DFT results

[hybrid DFT (HSE06)] 4H-silicon carbide (P6_3mc, no. 186), O incorporated on the C sublattice paired with Sc incorporated on the Si sublattice, hk configuration, C(h) and Si(k) sites, total magnetic moment 1 μ_B for q = 0 and 0 μ_B for q = -1 (remark: such values missed their lab check): emission FWHM at 0 K for hole capture in charge state -1 = 0.46 eV
[hybrid DFT (HSE06)] aluminum nitride, C incorporated on the N sublattice paired with an Al-site vacancy, net magnetization 0 μB (q = -2), 1 μB (q = -3), metastable geometry for q = -2 (remark: the pair isn't bound at some charges; such values missed their lab check): emission linewidth at 0 K for electron capture by the -2 charge state = 0.49 eV, emission FWHM at 0 K for hole capture in charge state -3 = 0.47 eV
[HISS] gallium nitride, Li incorporated on the Ga sublattice paired with Mg incorporated on the Ga sublattice, spin-polarized, total moment 1 μB at charge state -2 and 0 μB at charge state -3 (remark: the pair isn't bound at some charges; such values missed their lab check): emission linewidth at 0 K for electron capture by the -2 charge state = 0.50 eV, emission FWHM at 0 K for hole capture in charge state -3 = 0.47 eV
[HISS] β-silicon nitride, C incorporated on the Si sublattice paired with Hf incorporated on the Si sublattice, spin-polarized, total moment 0 μB at charge state 0 and 1 μB at charge state -1 (remark: such values missed their lab check): emission linewidth at 0 K for electron capture by the 0 charge state = 0.53 eV, emission FWHM at 0 K for hole capture in charge state -1 = 0.67 eV
[DFT (r2SCAN)] silicon, Ga on a lattice site paired with Ga on a lattice site, spin-polarized, total moment 1 μB at charge state -1 and 0 μB at charge state -2 (remark: the pair isn't bound at some charges; such values missed their lab check): emission FWHM at 0 K for hole capture in charge state -2 = 0.14 eV